Computed values

O at the Se site of monolayer PdSe2 in the pentagonal phase (free-standing) by HSE06 hybrid DFT (remark: such values missed their lab check) -> acceptor ionization energy (0/−1) 2.31 eV, E_CBM - E(0/−1) -0.10 eV, position of the 0/-1 defect transition level relative to E_vac -3.66 eV
AlSb in F-43m, interstitial B by G0W0@r²SCAN + r²SCAN+rVV10 relaxation energies (remark: a lower state may be missing; spin-orbit coupling matters here, and is left out; a charge may not be stable; not converged with the cell's size; not checked against measurements) -> acceptor ionization energy (0/−1) 1.02 eV
S_Sn in free-standing puckered monolayer SnS by dielectric-dependent range-separated hybrid r²SCAN (remark: the same atoms are lower as another defect; one charge is never the lowest in HSE06 (negative U); such values missed their lab check) -> E(+1/0) - E_VBM 0.61 eV, donor ionization energy (+1/0) 2.47 eV, position of the +1/0 defect transition level relative to E_vac -5.06 eV, acceptor ionization energy (0/−1) 1.46 eV, E_CBM - E(0/−1) 1.62 eV, position of the 0/-1 defect transition level relative to E_vac -4.21 eV
N_O in amorphous In-Ga oxide (In:Ga = 1:1), 3-fold O site, pre-defect distances 1.84/1.85 Å to Ga and 2.18 Å to In by r2SCAN meta-GGA (remark: a learned potential made the glass; not checked against measurements, and a related check on crystals missed; one site in one model) -> E(+1/−1) - E_VBM 0.41 eV
monoclinic Ga2O3, Mn at the Ga position, on Ga bonded to 6 O at 2.00 Å on average, magnetization 3 μB per cell at charge +1 and 4 μB per cell at charge 0 by DD-r²SCAN -> E(+1/0) - E_VBM 2.50 eV, donor ionization energy (+1/0) 3.04 eV
β-Si3N4, Pt at the Si position by DD-RSH-CAM (remark: spin-orbit coupling matters here, and is left out; less sure for a partly filled d or f shell) -> E(+1/0) - E_VBM 1.37 eV, donor ionization energy (+1/0) 5.52 eV, acceptor ionization energy (0/−1) 2.42 eV, E_CBM - E(0/−1) 4.46 eV, E(−1/−2) - E_VBM 3.69 eV, E_CBM - E(−1/−2) 3.19 eV
zincblende SiGe, Mn at the Si position, ordered alloy, ground-state structure in each charge state by DD-r²SCAN (remark: not checked against measurements) -> acceptor ionization energy (0/−1) 0.41 eV, pressure coefficient of ε(0/-1) − EV 4 meV/GPa, pressure derivative of the (0/-1) level depth below the conduction-band minimum -21 meV/GPa
beta-SiC, Ni at the Si position, N↑ − N↓ equivalent to 0 μB at q = +2 and 1 μB at q = +1 by HSE06 hybrid DFT -> E(+2/+1) - E_VBM 0.08 eV, E_CBM - E(+2/+1) 2.15 eV
ZnInGaO4 in R3m, interstitial Fe by HSE06 hybrid DFT (remark: a lower state may be missing; the guest may have taken a host atom's site; less sure for a partly filled d or f shell; the host's gap may be too narrow; this method missed its lab check) -> E(+3/+2) - E_VBM 1.94 eV, E_CBM - E(+3/+2) 1.09 eV
an adatom of O on free-standing monolayer 1T-HfSe2 by r²SCAN+rVV10 + spin-orbit coupling (remark: the same atoms are lower as another defect; such values missed their lab check) -> E(0/−2) - E_VBM 1.06 eV, E_CBM - E(0/−2) -0.27 eV, position of the 0/-2 defect transition level relative to E_vac -4.66 eV
O2 occupying one Se site in an unsupported 1T-phase ZrSe2 monolayer by r²SCAN+rVV10 (remark: depends on the cell's size; the same atoms are lower as another defect; one charge is never the lowest in HSE06 (negative U); such values missed their lab check) -> acceptor ionization energy (0/−1) 0.51 eV, E_CBM - E(0/−1) 0.33 eV, position of the 0/-1 defect transition level relative to E_vac -5.47 eV
C-type Sc2O3, B at the O position by HSE06 hybrid DFT (remark: an unsure finite-size correction; a charge may not be stable; the host's gap may be too narrow) -> E(+5/+4) - E_VBM 2.96 eV, E_CBM - E(+5/+4) 2.76 eV
α-As2Se3, P at the Se position, Wyckoff position 4e, coordinated by 2 As at 2.41 Å on average by G0W0@r²SCAN + r²SCAN+rVV10 relaxation energies (remark: a charge may not be stable; not converged with the cell's size; not checked against measurements) -> acceptor ionization energy (0/−1) 0.97 eV
tetragonal BaTiO3 in P4mm, B on Ba's site by DD-RSH-CAM (remark: the perfect host is probably unstable at 0 K; this method missed its lab check) -> E(+1/0) - E_VBM 3.67 eV, donor ionization energy (+1/0) 0.69 eV
α-quartz SiO2 in P3221, no. 154, Ag at an interstitial site, global-minimum configuration found for each charge state by r2SCAN meta-GGA (remark: a doubtful state; not checked against measurements) -> E(+1/−1) - E_VBM 4.72 eV, pressure coefficient of ε(+1/-1) − EV 82 meV/GPa, pressure derivative of the (+1/-1) level depth below the conduction-band minimum 12 meV/GPa
hexagonal La2O3 in P-3m1, C on La's site by HSE06 hybrid DFT (remark: r2SCAN misplaces the host's 4f levels; the host's gap may be too narrow; this method missed its lab check) -> E(+1/−1) - E_VBM 4.00 eV, E_CBM - E(+1/−1) 1.28 eV
W on Mo's site beside a vacancy of Te in free-standing monolayer 2H-MoTe2 by rev-vdW-DF2 (remark: such values missed their lab check) -> E(+1/0) - E_VBM -0.84 eV, donor ionization energy (+1/0) 1.95 eV, position of the +1/0 defect transition level relative to E_vac -5.92 eV, acceptor ionization energy (0/−1) 1.06 eV, E_CBM - E(0/−1) 0.05 eV, position of the 0/-1 defect transition level relative to E_vac -4.02 eV
bixbyite Y2O3, Si at the O position by HSE06 hybrid DFT (remark: a charge may not be stable; the host's gap may be too narrow) -> E(+5/+4) - E_VBM 2.21 eV, E_CBM - E(+5/+4) 3.44 eV
single Cu impurity in hydrogenated a-SiC with 42% H, ground-state site in each structural model, averaged over models by DD-PBE0 on r²SCAN geometries (remark: not checked against measurements; the glass is a bond-switching model) -> E(+1/0) - E_VBM 1.90 eV, acceptor ionization energy (0/−1) 2.14 eV
substitutional Re on the W site with an adjacent H adatom in freestanding single-layer 2H-WSe2 by dielectric-dependent range-separated hybrid r²SCAN (remark: the same atoms are lower as another defect; such values missed their lab check) -> E(+2/+1) - E_VBM 0.12 eV, E_CBM - E(+2/+1) 2.46 eV, position of the +2/+1 defect transition level relative to E_vac -5.65 eV, E(+1/0) - E_VBM 0.69 eV, donor ionization energy (+1/0) 1.88 eV, position of the +1/0 defect transition level relative to E_vac -5.07 eV
tausonite (SrTiO3), N at the O position by r²SCAN with HSE06 band edges (remark: the host's gap is unsure; this method missed its lab check) -> E(+3/+2) - E_VBM 1.09 eV, E_CBM - E(+3/+2) 2.24 eV, E(+2/−1) - E_VBM 1.53 eV, E_CBM - E(+2/−1) 1.80 eV
α-GaN, defect pair of F at an interstitial site and Li at the Ga position, global-minimum configuration found for each charge state by r2SCAN meta-GGA (remark: not checked against measurements) -> E(−1/−2) - E_VBM 1.37 eV, pressure coefficient of ε(-1/-2) − EV 8 meV/GPa, pressure derivative of the (-1/-2) level depth below the conduction-band minimum 27 meV/GPa
tin atom replacing selenium in a free-standing 1T-SnSe2 monolayer by rev-vdW-DF2 (remark: a carrier spreads over the cell; the same atoms are lower as another defect; such values missed their lab check) -> E(+2/+1) - E_VBM -0.39 eV, E_CBM - E(+2/+1) 1.10 eV, position of the +2/+1 defect transition level relative to E_vac -6.56 eV
polar orthorhombic HfO2 in Pca21, no. 29, O interstitial, global-minimum configuration found for each charge state by r2SCAN meta-GGA (remark: not checked against measurements) -> E(0/−2) - E_VBM 1.52 eV, pressure coefficient of ε(0/-2) − EV 4 meV/GPa, pressure derivative of the (0/-2) level depth below the conduction-band minimum 8 meV/GPa